DFT results

formula	symmetry	method	result
cubic Ca3AgO4	Pm-3m	DFT-r2SCAN	net spin moment 0.00 μB/atom
AcTcPO	P4/nmm	DFT-r2SCAN	EFG tensor eigenvalue Vzz for Ac -0.23 ×10²¹ V/m²; Ac-site field-gradient asymmetry parameter 0.00; EFG tensor eigenvalue Vzz for Tc 12.6 ×10²¹ V/m²; Tc-site field-gradient asymmetry parameter 0.00; magnitude of CQ(Tc) 39.2 MHz; highest-frequency Tc NQR line 6.54 MHz
Mo3B2	Immm	DFT-r2SCAN	average volume per atom 11.6 Å³ per atom
tetragonal CaMg9Zn2	I4_1/amd	DFT-r2SCAN	average volume per atom 22.5 Å³ per atom
tetragonal CaCu8P4	I4/m	DFT-r2SCAN	CIELAB lightness 72; CIELAB red-green coordinate a* 0.00; CIELAB b* -1; CIELAB chroma C* 1
monoclinic CaScH5	C2/c	DFT-HSE06	calculated minimum direct band gap 3.13 eV; calculated fundamental gap including spin–orbit effects 2.13 eV
orthorhombic Rb2AgCdBr5	Cmc2_1	r²SCAN+rVV10	effective mass of electrons 0.39 m_0
monoclinic Pd5Pt5Al2	C2/m	DFT-r2SCAN	palladium 4d density of states at the Fermi energy per eV per palladium atom 0.69; platinum 5d density of states at the Fermi energy per eV per platinum atom 0.79; aluminum 3p density of states at the Fermi energy per eV per aluminum atom 0.13